Computed values

## reaction Ru(cod)* → Ru* + cod* on Ru(0001), cod: 1,5-cyclooctadiene
optB88-vdW//rev-vdW-DF2 results
remark: the same calculation in rev-vdW-DF2 missed its lab check; DFT didn't follow the whole path
activation energy from the adsorbed reactant: 1.39 eV

## gaseous NO2, name: nitrogen dioxide
ωB97M-V//ωB97X-D3(BJ) results
O 2p weight in the excess-electron MO of the relaxed anion: 62 %
N 2p weight in the excess-electron MO of the relaxed anion: 20 %
N 2s weight in the excess-electron MO of the relaxed anion: 12 %
portion of the geometry-optimised anion's extra-electron orbital falling outside the shells occupied in the free atoms: 6 %
rms radius of the added electron's orbital at the anion equilibrium geometry: 1.4 angstrom

## amorphous indium gallium zinc oxide with an atomic ratio of In:Ga:Zn = 5:1:3, In atom (with a share of the trapped electrons; neighbours O at 2.20, 2.22, 2.23 and 2.25 Å; nearest metal In at 2.91 Å; 1.82 Å from the defect) at an O vacancy holding one H (charge -1; as H on metal; the missing O was bonded to 2 In, 1 Ga and 1 Zn; nearest metals In at 1.8 Å, In at 1.9 Å, In at 2.7 Å, In at 3.3 Å and Ga at 3.6 Å)
DFT (r2SCAN) results
remark: a learned potential made the glass; it may ionize in a larger cell; metals trap two of the electrons, and in HSE06 such forms are almost never as stable as charge +1
increase in s-electron count within the atomic sphere relative to the same atom without the defect: 0.11

## single Mg adatom on bare α-quartz SiO2(0001), closed by siloxane bridges
DFT-PBEsol results
remark: the same calculation in r2SCAN+rVV10 missed its lab check on metal adatoms
adsorption energy relative to the free atom (negative = bound): -0.031 eV

## N–O bond scission of NO* to N* + O* over the Al termination of Al3Ta(110)
harmonic transition-state theory on r2SCAN+rVV10//rev-vdW-DF2 results
remark: the same calculation in rev-vdW-DF2 missed its lab check on barriers
log10 kf(200 °C) in s⁻¹: 9.7
log10 kf(300 °C) in s⁻¹: 10.3
log10 kf(400 °C) in s⁻¹: 10.7
log10 of the reverse rate constant in s⁻¹ at 300 °C, per site at unit coverages: -19.3

## splitting of chemisorbed CHCC into adsorbed CCC and a hydrogen adatom on Si-terminated TaSi2(10-12)
rev-vdW-DF2 results
remark: not checked against measurements; the surface itself rearranges
ΔEr (each adsorbed species calculated separately): 0.33 eV

## gaseous ReCp(CO)2(NH3)
ωB97M-V//PBE0-D3(BJ) results
ground-state spin multiplicity (2S+1): 1

## the gas-phase ion-pair formation e⁻ + Mo(O)MeCl → Mo(O)Me⁺ + Cl⁻ + e⁻
ωB97M-V//ωB97X-D3(BJ) results
remark: not checked against measurements
thermodynamic energy threshold E_thr at 0 K: 8.60 eV

## wurtzite AlN with 16.7% Mg and 8.33% Ta on the cation sublattice, (0001) film at 0% biaxial strain, one quasi-random Al36Mg8Ta4N48 cell
DFT (r2SCAN) results
remark: not checked against measurements
static k value perpendicular to the c-axis at fixed strain: 8.51
clamped static relative permittivity along the c axis: 10.34

## Si(100)-(2×1) with two H per dimer, one on each dimer atom, reaction Si-H* + RuCpEt(CO)2 → Si-Et* + RuH(C5H5)(CO)2 (RuCpEt(CO)2 = dicarbonyl(cyclopentadienyl)(ethyl)ruthenium), 1.18 nm² cell
optB88-vdW//r2SCAN+rVV10 results
remark: not checked against measurements
energy of the adsorbed products relative to the separated reactants: -1.28 eV
ΔE_rxn (separated reactants → separated products): -0.69 eV
energy of desorption of the volatile product: 0.59 eV

## gas-phase reaction [Ba(OH)2]2 → 2 Ba(OH)2
a collision-limit estimate on PBE0-D3(BJ) results
remark: not checked against measurements
log10(k∞,max/s⁻¹) at 200 °C: -4.4
log10(k∞,max/s⁻¹) at 300 °C: -0.6
log10(k∞,max/s⁻¹) at 400 °C: 2.0

## baddeleyite (zirconia), substitutional carbon on the oxygen site, charge -1, spin 1/2, on the O site with 4 Zr at a mean 2.21 Å, about C1 symmetry, nucleus: O with 3 Zr at 2.05 to 2.17 Å, 2.96 Å from the atom with the most spin
hybrid DFT (HSE06) results
remark: this charge is never the stable one
integrated p spin density inside the atomic PAW sphere: 0.016 electrons

## non-crystalline Si3N4 with 4.3 surface NH2 and 4.3 surface NH per square nanometer, reaction [C5H7O2]* + Mo(cht)(CO)3 → [C5H7O2]Mo(cht)(CO)2* + CO (Mo(cht)(CO)3 = tricarbonyl(cycloheptatriene)molybdenum) at a full inhibitor layer of acetylacetone (enol) (bound by Hacac + NH2* → C5H7O2* + NH3; 3.4 per nm²), 1.16 nm² cell, gas at 10 Pa
transition-state theory on optB88-vdW//r2SCAN+rVV10 results
remark: not checked against measurements; its edge-sharing tetrahedra may be unusually reactive; one patch of a glass that a learned potential made; the slab has a lower form; with estimated vibrations
log10 of the desorption rate constant of the gaseous product in s⁻¹ at 250 °C: 12.4

## gaseous ZrCpCl3, name: trichloro(cyclopentadienyl)zirconium
ωB97X-D3(BJ) results
shortest centre–ligand Zr–C bond distance: 2.472 angstrom
maximum Zr–C distance (central atom to ligand): 2.483 angstrom
Zr–Cl interatomic distance (central atom to ligand): 2.350 angstrom
Cl-Zr-Cl bond angle: 106 deg
Cl–Zr–Cp bond angle: 113 deg

## the gas-phase dissociation WCl5(SH) → WCl5 + SH
B2GP-PLYP-D3(BJ)//ωB97X-D3(BJ) results
remark: not checked against measurements
bond cleavage energy at 0 K: 1.66 eV

## dihafnium silicide (space group No. 140), hafnium monovacancy
RPBE + dilute-defect thermodynamics results
remark: not checked against measurements
effective defect formation energy in the stoichiometric compound at low temperature: 3.61 eV

## ZrO2 (polar orthorhombic Pca2₁) doped with Y on 6.25% of the cation sublattice and charge-balanced by vacancies on 1.56% of O sites, (001) film at +1% biaxial strain, one quasi-random Zr30Y2O63 cell, uniform polarization reversal through the tetragonal structure
DFT (LDA) results
remark: not checked against measurements; the tetragonal structure is no minimum here, so the path may pass by others
ΔEsw (switching barrier): 32.5 meV per formula unit
energy difference between the reversed and initial states at fixed dopant positions: 12.2 meV per formula unit
Ps along c (ΔP/2): 48.1 μC cm⁻²

## reaction chain-C6* → CCCCC* + C* on Co/Si-terminated CoSi(100), chain-C6: a chain of bare carbon atoms
rev-vdW-DF2 results
remark: the barrier may be far too high, as the path may not begin at the reactant's lowest pose
transition-state C–C bond length for the bond being broken: 2.30 angstrom
imaginary frequency of the transition state (magnitude, rigid slab): 282 1/cm
q_ads(TS), net Bader charge: -3.82 e
zero-point vibrational energy correction to the forward reaction barrier: -0.07 eV

## amorphous Si36F8O68 representing fluorosilicate glass (SiOF) with 7 at.% F, reaction Si-F + HF → Si-F + HF of one molecule with one Si-F bond, at one 1.58 Å bond picked as typical, with the attacked Si bonded to F at 1.58, O at 1.60, O at 1.61 and O at 1.61 Å, and the leaving F to 1 Si, in the product
r2SCAN+rVV10 results
remark: the glass is a bond-switching model
atoms-in-molecules (AIM) charge on the Si undergoing attack: 3.28 e
net atomic charge of the molecule's F from Bader analysis: -0.85 e

## reaction Al(hfac)I* → AlI* + hfac* on Al-terminated θ-CuAl2(001), hfac: hexafluoroacetylacetonate
r2SCAN+rVV10//rev-vdW-DF2 results
remark: the same calculation in rev-vdW-DF2 missed its lab check; the saddle has no imaginary mode on a rigid slab
activation energy from the adsorbed reactant: 0.77 eV

## SiH2CH3 on Si-terminated NbSi2(10-12)
RPBE//rev-vdW-DF2 results
remark: the same calculation in rev-vdW-DF2 missed its lab check
ΔEf (vs. CH4(g), SiH4(g), H2(g)): -0.07 eV

## dissociation of adsorbed SiCl2N(C(CH3)(NCH(CH3)2))(CH(CH3)2) into adsorbed iPr-amd and adsorbed SiCl2 on Ni/Si-terminated NiSi(111), iPr-amd: N,N'-diisopropylacetamidinate
rev-vdW-DF2 results
remark: this method missed its lab check
activation energy from the adsorbed reactant: 0.95 eV

## a parallel bilayer of CdBr2 on InSe with its upper layer shifted 5/12 of the cell's long diagonal from AbbA AbC stacking, sites lettered from the bottom, anions in capitals, strained to a common lattice, AbbA BcA is at 1/3
r2SCAN+rVV10 results
remark: not checked against measurements
energy measured from the AbbA BcA stacking sequence: 8.65 meV per unit cell
d_int (distance between the layers' facing atomic planes): 3.257 angstrom
potential step ΔV (upper minus lower vacuum): 65.7 mV

## B1 magnesium oxide, copper interstitial, charge +1, no free-carrier scattering, 1e20 defects/cm³
r2SCAN + T-matrix and Boltzmann transport results
remark: this method missed its lab check on dopants that give free carriers; the defect's scattering is probably a little low; may not be converged in the phonon mesh; rough, as an atom is too loosely held to be harmonic
phononic thermal conductivity kph at 200 K: 44.6 W m-1 K-1
phononic thermal conductivity kph at 400 K: 26.8 W m-1 K-1
phononic thermal conductivity kph at 600 K: 18.6 W m-1 K-1

## a-InGaZnO4 (low density, 5.24 g/cc), Zn atom (neighbours O at 1.80, 1.89 and 2.10 Å; nearest metal Ga at 2.63 Å; 2.49 Å from the defect) at an O vacancy (charge +2; the missing O was bonded to 2 Ga and 2 Zn; nearest metals Zn at 1.8 Å, Zn at 2.5 Å, Ga at 2.5 Å, Ga at 2.6 Å and Zn at 3.5 Å)
DFT (r2SCAN) results
remark: not checked against measurements; a learned potential made the glass; includes a lasting rearrangement of the glass; without the cell's charged background, about 0.2 eV higher per unit of positive charge; with the core hole its sign may differ
Zn 1s BE shift (initial state only) vs. mean Zn BE of the defect-free film: 1.12 eV
initial-state Zn 1s core-level shift (CLS) from the same atom's binding energy in the pristine structure: 1.08 eV

## gaseous InH2(SMe)⁻, doublet, anion of: dihydrido(methanethiolato)indium
ωB97X-D3(BJ) results
Hirshfeld charge of the indium atom: -0.10 e
Hirshfeld atomic charge of each terminal H bound to the In centre: -0.22 e
Hirshfeld charge on the methanethiolato ligand: -0.46 e
unpaired spin population on indium from Hirshfeld analysis: 0.76
Hirshfeld spin population on each terminal H atom bonded to the central In: 0.07
Hirshfeld spin population on the methanethiolato ligand: 0.10

## the gas-phase dissociation Hf(NMe2)3(OiPr)⁻ → Hf(NMe2)2(OiPr)⁻ + NMe2
ωB97M-V//ωB97X-D3(BJ) results
remark: not checked against measurements; the ion is at best metastable
reaction energy for dissociation at 0 K: 3.23 eV

## capture of a free electron by vapor-phase As(CF3)2 with dissociation to As(CF3)⁻ + CF3
PBE0-D3(BJ)//ωB97X-D3(BJ) results
remark: not checked against measurements
thermodynamic energy threshold E_thr at 0 K: 0.69 eV

## 4H-SiC (space group P63mc), Hg on Si's site, in its lowest form at each charge
DD-r2SCAN results
remark: not checked against measurements
lowest principal value of the force dipole tensor at defect charge q = 0 (positive when it dilates the crystal): 13.0 eV
intermediate principal elastic dipole component, charge 0 (sign convention: positive = expansive): 13.0 eV
elastic dipole tensor, max. principal value (q = 0, > 0 for expansion): 22.3 eV

## gas-phase ion-pair formation e⁻ + InMe2Ph → InMe2⁺ + Ph⁻ + e⁻
PBE0-D3(BJ)//ωB97X-D3(BJ) results
remark: not checked against measurements
thermodynamic energy threshold E_thr at 0 K: 7.95 eV

## interstitial O in a stack of orthorhombic Hf0.5Zr0.5O2 between TiN(111) electrodes, 1.4 Å from the electrode's outer plane at interface 1, 6.3×10¹³ per cm²
DFT-PBEsol results
remark: one site in one model; not checked against measurements
formation energy at the metal gate Fermi level, chemical potential from O2 molecules: -5.49 eV

## 2H-MoS2 (space group P63/mmc), interstitial Ru
DD-RSH-CAM results
remark: a lower state may be missing; a charge may not be stable; this method missed its lab check on levels
FWHM at 300 K of the luminescence from electron capture by a centre of charge +1: 0.22 eV